{"formula": "La2Cu2P3", "sg": "P-1", "case": "C substituting for P (8-fold site), 1 in 12", "xc": "LDA", "electronic density of states near the Fermi level (within about 0.4 eV) [states/eV per atom]": 0.285}
{"formula": "ScCuIn", "sg": "P63/mmc, No. 194", "case": "Hf replacing Sc, sublattice concentration 1/12", "xc": "HSE06", "electronic density of states near the Fermi level (within about 0.4 eV) [states/eV per atom]": 0.535}
{"formula": "BaSr2Ca3", "sg": "P4/mmm, No. 123", "xc": "r2SCAN-L", "electronic density of states near the Fermi level (within about 0.4 eV) [states/eV per atom]": 1.500}
{"formula": "Ag3Al5", "sg": "P2/m, No. 10", "xc": "HSE06", "electronic density of states near the Fermi level (within about 0.4 eV) [states/eV per atom]": 0.257}
{"formula": "ZrTaSeTe3", "sg": "P3m1", "case": "neutral Te vacancy (site 1 of 3), 24-atom cell", "xc": "LDA", "electronic density of states near the Fermi level (within about 0.4 eV) [states/eV per atom]": 0.390}
{"formula": "shandite-type Co3Sn2Se2", "case": "neutral Co-site vacancy, 28-atom simulation cell", "xc": "r2SCAN+rVV10", "electronic density of states near the Fermi level (within about 0.4 eV) [states/eV per atom]": 0.399, "spin polarisation near the Fermi level [%]": -17.84, "largest local magnetic moment (spin contribution) [μ_B]": 1.534}
{"formula": "Zn25Cd2", "sg": "Cm, No. 8", "case": "dopants far apart", "xc": "HSE06", "remark": "doubtful: the cells may differ in a second way, such as a distortion that only some of them made, so their differences needn't come from the stated change", "electronic density of states near the Fermi level (within about 0.4 eV) [states/eV per atom]": 0.186}
{"formula": "L12 FePt3", "sg": "Pm-3m, No. 221", "case": "Hf replacing Pt, sublattice concentration 1/24", "xc": "PBEsol", "remark": "not the ground state", "electronic density of states near the Fermi level (within about 0.4 eV) [states/eV per atom]": 1.017, "spin polarisation near the Fermi level [%]": -43.56, "largest local magnetic moment (spin contribution) [μ_B]": 3.231}
{"formula": "RhPtAl2", "sg": "P4/mmm, No. 123", "xc": "rVV10", "electronic density of states near the Fermi level (within about 0.4 eV) [states/eV per atom]": 0.340}
{"formula": "NbWMoCo5", "sg": "Amm2, No. 38", "case": "neutral Mo-on-W antisite, 32-atom simulation cell", "xc": "LDA", "electronic density of states near the Fermi level (within about 0.4 eV) [states/eV per atom]": 1.156, "spin polarisation near the Fermi level [%]": -0.15, "net magnetic moment of the simulation cell (spin only) [μ_B]": 2.988, "largest local magnetic moment (spin contribution) [μ_B]": 0.386}
{"formula": "Zr3IrRhAuZn3", "sg": "P3, No. 143", "case": "neutral Rh-on-Zr antisite, 27-atom simulation cell", "xc": "LDA", "electronic density of states near the Fermi level (within about 0.4 eV) [states/eV per atom]": 0.582}
{"formula": "Cs2HgF5", "sg": "P4/mmm, No. 123", "case": "Zn replacing Hg, sublattice concentration 1/4", "xc": "r²SCAN", "electronic density of states near the Fermi level (within about 0.4 eV) [states/eV per atom]": 0.445}
{"formula": "Mn3Fe4", "sg": "R3, No. 146", "case": "Pt replacing Fe (site 2 of 2), sublattice concentration 1/20", "xc": "HSE06", "electronic density of states near the Fermi level (within about 0.4 eV) [states/eV per atom]": 0.357, "spin polarisation near the Fermi level [%]": -25.12, "net magnetic moment of the simulation cell (spin only) [μ_B]": 119, "largest local magnetic moment (spin contribution) [μ_B]": 4.148}
{"formula": "Sr3MnFeO7", "sg": "I4mm", "xc": "vdW-DF-cx", "electronic density of states near the Fermi level (within about 0.4 eV) [states/eV per atom]": 0.229, "largest local magnetic moment (spin contribution) [μ_B]": 2.791}
{"formula": "Co5Si3", "sg": "Cmmm, No. 65", "xc": "PBEsol", "electronic density of states near the Fermi level (within about 0.4 eV) [states/eV per atom]": 0.685, "spin polarisation near the Fermi level [%]": -6.02, "largest local magnetic moment (spin contribution) [μ_B]": 0.360, "MAE per atom (> 0 for easy axis) [meV per atom]": 0.015, "magnetocrystalline anisotropy energy per unit volume (positive values favor an easy axis) [MJ/m³]": 0.227, "mL (most magnetic element) [μ_B]": 0.008}
{"formula": "NbAu2", "sg": "P6/mmm, No. 191", "case": "Mn replacing Nb, sublattice concentration 1/9", "xc": "PBEsol", "electronic density of states near the Fermi level (within about 0.4 eV) [states/eV per atom]": 0.388, "spin polarisation near the Fermi level [%]": 6.66, "largest local magnetic moment (spin contribution) [μ_B]": 3.865}
{"formula": "Mg7CuO8", "sg": "P4/mmm", "case": "neutral Mg vacancy (site 3 of 4), 32-atom cell", "xc": "LAK", "remark": "doubtful: a missing or small moment may come from starting with too little spin, or none", "electronic density of states near the Fermi level (within about 0.4 eV) [states/eV per atom]": 0.185}
{"formula": "SrRu2GeAs", "sg": "I4mm", "case": "Au substituting for Ru, 1 in 10", "xc": "r²SCAN", "electronic density of states near the Fermi level (within about 0.4 eV) [states/eV per atom]": 0.366}
{"formula": "Mg2Pd2Pt4B", "sg": "I4/mmm, No. 139", "xc": "optB86b-vdW", "electronic density of states near the Fermi level (within about 0.4 eV) [states/eV per atom]": 0.532}
{"formula": "ZrCo3Ni3Ge6", "sg": "P31m, No. 157", "case": "neutral Co-site vacancy, 39-atom simulation cell", "xc": "HSE06", "electronic density of states near the Fermi level (within about 0.4 eV) [states/eV per atom]": 0.353}
{"formula": "Hf2Se3Te", "sg": "P3m1", "case": "P substituting for Te (site 1 of 2), 1 in 8", "xc": "optB88-vdW", "electronic density of states near the Fermi level (within about 0.4 eV) [states/eV per atom]": 0.162}
{"formula": "LaScHfPt2", "sg": "F222, No. 22", "xc": "optB88-vdW", "electronic density of states near the Fermi level (within about 0.4 eV) [states/eV per atom]": 0.862}
{"formula": "Pt2Ge", "sg": "P31m", "case": "Au substituting for Pt (11-fold site), 1 in 18", "xc": "BLYP", "electronic density of states near the Fermi level (within about 0.4 eV) [states/eV per atom]": 0.183}
{"formula": "MgZn2-type YbCd2", "case": "neutral Yb-on-Cd antisite (6-fold site), 36-atom simulation cell", "xc": "r²SCAN", "remark": "doubtful", "electronic density of states near the Fermi level (within about 0.4 eV) [states/eV per atom]": 3.711}